When the reaction Br(g) → Br(surface) on Br-covered Mo(211) at a coverage of 4.1 Br atoms/nm², starting from the clean surface (0.97 nm² slab cell) is calculated with rev-vdW-DF2//r2SCAN+rVV10 (remark: r2SCAN+rVV10 missed its lab check; r2SCAN+rVV10's magnetism here may be an artefact), the average reaction energy from zero to this coverage is -4.31 eV.
We ran LAK ΔSCF on r2SCAN geometries on the O atom (of those within 4 Å) whose 1s level changes most at an O vacancy holding one H (charge +1) in amorphous InZnO_x (In/Zn = 1/1) (remark: not checked against measurements; a learned potential made the glass; some sites aren't minima in HSE06; some sites include a lasting rearrangement of the glass) and found that its 1σ spread of the O 1s core-level binding-energy shift over 21 sites is 0.23 eV.
When an O atom (bonded to 2 In, 1 Ga and 1 Zn at 1.98 to 2.11 Å) in a-InGaZnO (In:Ga:Zn = 3:2:1) (pristine structure from quench run 8) is calculated with LAK on r2SCAN geometries (remark: such values missed their lab check; a learned potential made the glass), the ¹⁷O quadrupole coupling constant (C_Q) is 4.00 MHz.
We ran rev-vdW-DF2 on SiI3CH3* dissociation to SiI2CH3* and I* on Mo/Si-terminated t-MoSi2(110) (remark: the saddle has no imaginary mode on a rigid slab; the barrier may be too low, as DFT didn't follow the whole path; an earlier saddle may be higher) and found that its length of the breaking Si-I bond in the transition state is 3.70 Å, its q_ads(TS), net Bader charge is -0.71 e and its ΔZPE‡ (forward) is -0.01 eV.
We ran ωB97M-V without VV10//ωB97X-D3(BJ) on gaseous Zr(NHtBu)(OMe)3 (name: (tert-butylamido)trimethoxozirconium) (remark: not checked against measurements) and found that its isotropic static electronic polarizability is 23.1 Å3.
When rhombohedral InGaZnO4 (R3m) with Ta substituting for 11.1% of the Ga (1.4×10²¹ dopants per cm³) (Ga and Zn on separate crystal planes, periodically arranged neutral dopants, cell fixed to the undoped r2SCAN one, site point group m, spin-orbit interaction omitted) is calculated with HSE06 on r2SCAN geometries (remark: not checked against measurements; another form is close in energy, and other methods may prefer it), the Fermi level relative to the conduction band minimum in the rigid-band model of the undoped host with the same number of electrons is 1.896 eV and the rigid-band density of states at the Fermi level of the undoped host at the same electron concentration is 3e+21 per eV per cm³.
When W incorporated on the Ga sublattice (W_Ga) in α-GaN (charge +1, spin 1, about C3v symmetry, nucleus: N with 4 Ga at 1.93 to 1.96 Å, 4.48 Å from the atom with the most spin, mean of 6 alike) is calculated with HSE, the isotropic hyperfine parameter A_iso of ¹⁴N is 0.63 MHz, the ¹⁴N anisotropic hyperfine constant b (A∥ = a + 2b) is 0.11 MHz, the quadrupolar coupling constant CQ for nitrogen-14 is 0.08 MHz, the Voronoi spin population of the atom is 0.003 electrons and the PAW-sphere p spin population of the atom is 0.002 electrons.
We ran r2SCAN+rVV10//rev-vdW-DF2 on the reaction Cu(acac)2* → Cu(CH3C(O)CHC(CH2)O)(acac)* + H* on Al/Cu-terminated θ-CuAl2(101) (acac: acetylacetonate) (remark: the same calculation in rev-vdW-DF2 missed its lab check; it probably has a faster way to split) and found that its forward activation barrier from the adsorbed reactant is 0.74 eV and its transition-state energy referenced to the vapour-phase reactant is -3.87 eV.
When a Si atom (in I2Si; bonded to 2 I, and to Co and Si of the surface) of reacted SiI4 (split into I2Si (on Co and Si) and 2 × I (on Co and Si)) on CoSi2(111) without adsorbates, its outer trilayer consisting of one Co plane between two Si planes (coverage 0.91 × 10¹⁴ cm⁻²) is calculated with r2SCAN+rVV10 (remark: other products may be lower), the shortest Si–I bond is 2.46 Å, the distance from Si to its farthest bonded I neighbor is 2.74 Å, the adsorbate–surface Si–Co bond length is 2.19 Å, the Si–Si bond distance to the substrate surface is 2.36 Å and the height relative to the topmost heavy atom of the surface before adsorption is 1.5 Å.
When the recoil ejection of O from the surface of O-modified Ru(10-10) (1.1 O nm⁻² added to the bare surface) (0.92 nm² slab at 0 K, outermost O with 3 bonds to substrate Ru, launched at 6.261 eV along the outward normal, single run) is calculated with r2SCAN molecular dynamics, the ΔE_pot(t = 6.44 fs) is 1.43 eV, the ΔE_pot(t = 14.37 fs) is 3.45 eV, the ΔE_pot(t = 24.67 fs) is 4.47 eV, the ΔE_pot(t = 37.63 fs) is 5.06 eV and the ΔE_pot(t = 53.37 fs) is 5.38 eV.
When Al incorporated on the Si sublattice adjacent to an interstitial H atom (Al_Si–H_i) in low quartz (SiO2) (most stable configuration of each charge state) is calculated with HSE (remark: not checked against measurements), the ΔEf (q = 0) at a hydrostatic volume change ΔV/V0 = -1.5% is 37 meV, the ΔEf (q = 0) at a hydrostatic volume change ΔV/V0 = +1.5% is -37 meV, the formation enthalpy change of the defect in charge state 0 with -2% equibiaxial strain in the (001) plane is 100 meV, the formation enthalpy change of the defect in charge state 0 with +2% equibiaxial strain in the (001) plane is -108 meV, the formation enthalpy change of the defect in charge state 0 with uniaxial loading along [100] to -1% strain, preferred orientation is 9 meV and the formation enthalpy change of the defect in charge state 0 with uniaxial loading along [100] to +1% strain, preferred orientation is -40 meV.
We ran HSE06 on r2SCAN geometries on iridium interstitial in amorphous LaAlO3 (Fermi level in the centre of the gap) (remark: not checked against measurements; a learned potential made the glass) and found that its lowest-energy charge state is 1 e.